We ran RPBE at r²SCAN's lattice on interstitial O paired with interstitial H in sapphire (aluminum(III) oxide) (charge +1, C1 symmetry, local vibrational mode: the highest of 4, mainly a stretch of O-H) (remark: rough, as the stretch pulls hard on its neighbours) and found that its harmonic wavenumber (80-site cell, one k-point) is 2053 cm-1.
When the dissociation of adsorbed MoO2(NH)Br into adsorbed MoO2(NH) and Br on Mo/N-terminated β-Mo2N(001) is calculated with RPBE//rev-vdW-DF2 (remark: this method puts whole depositions too far uphill; the program warned about an electronic state), the reaction energy (each species adsorbed separately) is -0.04 eV.
When a C atom (in a molecule with no bond to the surface; bonded to H, N and C; one of 2 alike) of intact adsorbed pyridine on amorphous SiO2 surface with OH at an areal density of 4.1 nm⁻² (adsorbed at an areal density of 0.69/nm²) is calculated with r²SCAN ΔSCF on r²SCAN+rVV10 geometries (remark: its lab check passed, but had no case like this; one small patch, and a learned potential made the glass; the surface is metastable, as it has a lower form), the core-level C 1s binding energy (from the vacuum level of the adsorbate-free surface, calibrated to one measured line) is 291.31 eV.
When the etch step *AgCl + *Cl → AgCl2(g) (the Ag is an adatom, and takes Cl from the terrace) on Ag(111) with 3.5 Cl per nm² on its terrace (1.15 nm² cell) is calculated with r²SCAN+rVV10, the Ag-Cl distance at the transition state (a bond that the reaction forms) is 2.72 Å, the Ag-Cl distance at the transition state (a bond that the reaction breaks, shorter of two) is 2.65 Å, the Ag-Cl distance at the transition state (a bond that the reaction breaks, longer of two) is 3.19 Å and the lower bound on the transition state's imaginary frequency is 34 cm-1.
We ran transition-state theory on HSE06-D3(BJ)//r²SCAN+rVV10 on the reaction N-H* + Hf(NEtMe)4 → N-Hf(NEtMe)3* + HNEtMe (Hf(NEtMe)4 = tetrakis(ethylmethylamido)hafnium) on amorphous Si3N4 with 4.3 NH2 and 4.3 NH per nm² (2.33 nm² cell, gas at 10 Pa) (remark: r2SCAN+rVV10 missed its lab check on sticking probabilities; its edge-sharing tetrahedra may be unusually reactive; one patch of a glass that a learned potential made; the slab has a lower form) and found that its Arrhenius activation energy of the reaction from the adsorbed state (250 °C) is 0.38 eV, its log10 of the rate constant of the reaction from the adsorbed state in s⁻¹ (250 °C) is 8.9, its log10 of the reverse rate constant in s⁻¹ (250 °C) is 9.2 and its log10 of the reaction probability per collision (250 °C) is -0.6.
We ran optB88-vdW//PBE0-D3(BJ) on the gas-phase reaction Nb2F10 → 2 NbF5 (remark: not checked against measurements) and found that its dissociation enthalpy at 298 K is 76.8 kJ/mol.
We ran RPBE//rev-vdW-DF2 on H* on Ir(111) with 5.8 pre-adsorbed O* per nm² (1.03 nm² surface supercell) (remark: the same calculation in rev-vdW-DF2 missed its lab check on clean surfaces) and found that its formation energy (against H2(g)) is -0.35 eV and its change in adsorption energy from the clean surface (positive if weaker) is 0.03 eV.
When an In atom (neighbours O at 2.06, 2.14, 2.24, 2.27, 2.34 and 2.46 Å; nearest metal Ga at 2.97 Å; 6.35 Å from the defect) at an O vacancy holding one H (charge 0; as H on metal; the missing O was bonded to 2 Ga and 1 Zn; nearest metals Ga at 1.7 Å, Zn at 2.0 Å, Ga at 2.8 Å, Ga at 3.3 Å and Ga at 3.3 Å) in amorphous InGaZnO_x (In/Ga/Zn molar ratio 1/3/2) is calculated with r²SCAN (remark: a learned potential made the glass; it may ionize in a larger cell; this form is never the stable one in HSE06), the net s spin on the atom (in its PAW sphere) is 0.002 electrons, the net p spin on the atom (in its PAW sphere) is 0.001 electrons and the net d spin on the atom (in its PAW sphere) is 0.000 electrons.
When gaseous Rh(OMe)2 (name: dimethoxorhodium) is calculated with binary-encounter-Bethe (BEB) theory on Hartree-Fock orbitals with an ωB97M-V threshold (remark: not checked against measurements; Hartree-Fock's electronic state may differ from DFT's), the peak total electron-impact ionization cross section is 13.0 Å² and the electron energy at the peak of the ionization cross section is 88 eV.
When a freestanding NW (wire axis ∥ [100], D = 1.01 nm) of wolfram (W) (space group Im-3m) (16-atom repeat unit, axial transport at 300 K) is calculated with r²SCAN (remark: not checked against measurements), the ballistic conductance (Fermi level shifted by -0.2 eV) is 12.2 G₀, the ballistic conductance (Fermi level shifted by -0.1 eV) is 15.1 G₀, the ballistic conductance (Fermi level shifted by +0.1 eV) is 13.1 G₀ and the ballistic conductance (Fermi level shifted by +0.2 eV) is 16.3 G₀.
When an In atom (bonded to 6 O; 2.68 Å from the defect) at interstitial H (charge +1; as a hydroxyl; nearest metals Ga at 2.4 Å, In at 2.5 Å, Ga at 2.6 Å, In at 2.7 Å and Ga at 2.8 Å) in amorphous In-Ga-O with In:Ga = 1:2 is calculated with LAK on r²SCAN geometries (remark: such values missed their lab check, which had only other elements; a learned potential made the glass; the sign means little, as η is near 1), the quadrupole coupling C_Q of ¹¹⁵In is 167 MHz.
When a Ga atom (neighbours O at 1.86, 1.87, 2.00 and 2.09 Å; nearest metal Ga at 3.01 Å; 1.81 Å from the defect) with the most spin in its sphere at an O vacancy (charge +1; the missing O was bonded to 3 Ga; nearest metals Ga at 1.8 Å, Ga at 2.0 Å, Ga at 2.2 Å, Ga at 3.1 Å and Zn at 3.1 Å) in amorphous InGaZnO_x (In/Ga/Zn molar ratio 1/4/1) is calculated with LAK on r²SCAN geometries (remark: not checked against measurements; a learned potential made the glass; it may ionize in a larger cell; the isotropic part lacks core polarization; this form is never the stable one in HSE06), the isotropic ⁶⁹Ga hyperfine coupling is 2457 MHz, the principal ⁶⁹Ga hyperfine value (smallest in size) is 2400 MHz, the principal ⁶⁹Ga hyperfine value (middle in size) is 2406 MHz and the principal ⁶⁹Ga hyperfine value (largest in size) is 2565 MHz.
When Gd-substituted wurtzite Ga0.75Sc0.25N (16.7% cation-site substitution) (zero external stress, single Ga28Sc12Gd8N48 SQS cell, concerted ferroelectric switching via layered hexagonal geometry) is calculated with GGA-PBEsol (remark: the same calculation in r2SCAN+rVV10 missed its lab check; real films switch at far lower fields), the intrinsic coercive field from the path's steepest slope (forward) is 15.4 MV/cm and the intrinsic coercive field from the path's steepest slope (backward) is 16.5 MV/cm.
We ran r²SCAN+rVV10 on a metal-ferroelectric-metal stack of (001)-oriented P4mm BaTiO3 and Pt(001) electrodes at zero bias (17 cation planes thick, ending in TiO2, at -1% biaxial strain, fcc Pt strained to fit the film, abrupt single-domain model, planes counted from the interface that the polarization points away from) (remark: not checked against measurements) and found that its out-of-plane polar cation-anion offset in cation plane 13 is 0.14 Å, its out-of-plane polar cation-anion offset in cation plane 14 is 0.11 Å, its out-of-plane polar cation-anion offset in cation plane 15 is 0.13 Å, its out-of-plane polar cation-anion offset in cation plane 16 is 0.09 Å and its out-of-plane polar cation-anion offset in cation plane 17 is 0.15 Å.
When a C atom (bonded to 3 H and C; one of 4 alike) of intact adsorbed SiH3(NiPr2) on clean (110)-oriented RuAl surface (adsorbed at an areal density of 1.00/nm²) is calculated with r²SCAN ΔSCF on r²SCAN+rVV10 geometries (remark: not checked against measurements; at best metastable, as a reacted form is lower), the initial-state part of the C 1s shift (relative to C bonded to 3 H and C in gaseous SiH3(NiPr2), after adding the adsorbate-free surface's work function) is 1.02 eV.
When interstitial H in non-crystalline InGaZnO4 (sample mean) is calculated with r²SCAN (remark: a learned potential made the glass; not checked against measurements; the RPA puts such levels lower in energy), the transition level below conduction band (+1/-1, between each charge's most stable site, counting only the hydride at -1) is -1.00 eV.